Simulation summary

We ran r2SCAN, Reuss's bound at 300 K on cubic Tm6Cu16Al7 (space group No. 225) and found that its bulk modulus in the Reuss approximation at T = 300 K from the r2SCAN meta-GGA is 103.7 GPa. We ran AMSET, without screening, in r2SCAN with spin-orbit coupling on Cu2CdSiSe2S2 (space group C2) (temperature: 600, carriers: holes, doping: 19) and found that its p-type carrier mobility at 600 K computed with AMSET is 7 cm² V⁻¹ s⁻¹, its p-type Seebeck coefficient S (10¹⁹ cm⁻³, 600 K, AMSET) is 542 μV K⁻¹ and its AMSET power factor S²σ at optimal hole doping at 600 K is 19.9 μW/(cm K²). We ran HSE on monoclinic P4Se5 (space group No. 4) and found that its theoretical energy band gap is 2.29 eV. We ran r2SCAN+rVV10 on monoclinic NiV2Se4 (space group No. 12) and found that its current spin polarization (I_maj − I_min)/(I_maj + I_min) is 0.00 %, its rms Fermi velocity is 0.98 10⁵ m/s, its lowest plasma frequency ωp along any direction is 0.29 eV, its ρ0λ is 440.1 10⁻¹⁶ Ω m², its ρλ along the best axis is 326.8 10⁻¹⁶ Ω m² and its product of bulk resistivity and mean free path along the least favourable axis is 600.1 10⁻¹⁶ Ω m². When a (010) slab of orthorhombic BaSi2 is calculated with r²SCAN, the specific surface energy is 0.54 J m-2. We ran r2SCAN+rVV10 on monoclinic SrReN3 (space group No. 15) and found that its shear elastic modulus is 34 GPa and its Young's modulus E is 88 GPa. We ran r²SCAN on orthorhombic Sc2TiO5 (space group No. 62) and found that its formation energy is -3.63 eV atom⁻¹. When orthorhombic YMg3Rh (space group No. 63) is calculated with r²SCAN, the theoretical energy band gap is 0.00 eV. We ran r²SCAN on a (100) slab of triclinic CaPbZr2O6 (space group No. 1) (remark: may be polar) and found that its specific surface energy is 1.21 J m-2. When monoclinic AgNb2Te4 (space group No. 6) is calculated with r2SCAN+rVV10, the shear elastic modulus is 24 GPa and the Young's modulus E is 63 GPa. We ran Boltzmann equation in PET-MAD, on a structure that the potential relaxed and DFT didn't, with Sr's mass set to 207.2 on SrLa2Te4 (space group I-42d) (temperature: 300, mass of: Sr, mass: 207.2) and found that its mean phonon thermal conductivity at 300 K from ML-potential Boltzmann transport with mass substitution on one element is 0.85 W m⁻¹ K⁻¹, its lattice thermal conductivity along the most conductive direction at 300 K from the Boltzmann transport equation (machine-learned potential, atomic mass of one element changed) is 0.93 W m⁻¹ K⁻¹, its lattice thermal conductivity along the least conductive direction at 300 K (BTE, machine-learned potential, atomic mass of one element changed) is 0.82 W m⁻¹ K⁻¹, its lattice thermal conductivity anisotropy ratio κ_max/κ_min at 300 K (BTE, machine-learned potential, one element's mass changed) is 1.14, its directionally averaged lattice thermal conductivity of the isotopically pure crystal at 300 K from the Boltzmann transport equation using a machine-learned interatomic potential, with a modified mass for one element is 0.86 W m⁻¹ K⁻¹ and its phonon ⟨Γ/ω⟩ at 300 K (MLIP, BTE, modified mass for one element) is 2.04 %. We ran rev-vdW-DF2 on tetragonal Nb3Te2 (space group No. 139) and found that its volume is 22.4 Å3/atom. We ran AMSET without the carriers' screening of phonons (r2SCAN's bands fitted to HSE06's, with spin-orbit coupling) on monoclinic AgAlSeS (space group No. 9) and found that its μn at 600 K from AMSET is 85 cm² V⁻¹ s⁻¹, its n-type PF_max at 600 K calculated with AMSET is 4.4 μW/(cm K²), its AMSET thermopower at n = 10¹⁹ cm⁻³ and T = 600 K is -197 μV K⁻¹, its maximum n-type thermoelectric figure of merit at 600 K for an assumed κL is 0.22, its electron drift mobility along the second-best axis at T = 600 K from AMSET is 84 cm² V⁻¹ s⁻¹ and its electron POP scattering rate at 600 K (undoped crystal) is 85.4 per ps. When monoclinic YNi3ZnAl (space group No. 10) is calculated with r²SCAN, the magnetization M is 0.00 μB per atom. We ran r2SCAN+rVV10 on ScRh4In3 (space group I4/mmm) and found that its magnetization M is 0.00 μB per atom. When orthorhombic Ac3BiO7 (space group No. 63) is calculated with HSE, the volume is 17.2 Å3/atom.